Simulation summary

We ran DFT (PBE) on AlB2-type TaB<sub>2</sub> and found that its density of electronic states g(E) within roughly 0.4 eV on either side of the Fermi level is 0.327 states/eV per atom.
We ran DFT (PBEsol) on intermetallic NbW (space group Pm-3m) and found that its density of electronic states g(E) within roughly 0.4 eV on either side of the Fermi level is 0.626 states/eV per atom, its frequency of the highest optical mode at Γ in the computed cell is 237.4 cm⁻¹ and its mixing energy relative to Nb and W in the Im-3m structure is -45.55 meV per atom.
We ran LAK on intermetallic Pt<sub>3</sub>Ga (space group I4/mcm) and found that its density of electronic states g(E) within roughly 0.4 eV on either side of the Fermi level is 0.504 states/eV per atom.
When intermetallic CaPb (space group P4/mmm) is calculated with WC, the density of electronic states g(E) within roughly 0.4 eV on either side of the Fermi level is 0.443 states/eV per atom.
When intermetallic CoOsAl<sub>2</sub> (space group P4/mmm) is calculated with DFT (PBEsol), the density of electronic states g(E) within roughly 0.4 eV on either side of the Fermi level is 0.697 states/eV per atom, the G<sub>Hill</sub> is 120.9 GPa, the E<sub>Hill</sub> is 306.9 GPa, the frequency of the highest optical mode at Γ in the computed cell is 425.2 cm⁻¹, the ΔE<sub>mix</sub> vs. Pm-3m OsAl and Pm-3m CoAl is 19.10 meV per atom and the isotropic Poisson ratio (VRH) is 0.269.
When A15 Ta<sub>3</sub>Sb is calculated with DFT (PBEsol), the density of electronic states g(E) within roughly 0.4 eV on either side of the Fermi level is 0.508 states/eV per atom, the G<sub>Hill</sub> is 91.79 GPa, the E<sub>Hill</sub> is 239.4 GPa, the elastic stiffness c11 is 384.4 GPa, the elastic stiffness c12 is 113.5 GPa and the elastic stiffness c44 is 70.41 GPa.
When bcc V is calculated with DFT (PBE), the density of electronic states g(E) within roughly 0.4 eV on either side of the Fermi level is 1.564 states/eV per atom.
We ran DFT-LDA on B2 RuAl and found that its density of electronic states g(E) within roughly 0.4 eV on either side of the Fermi level is 0.723 states/eV per atom.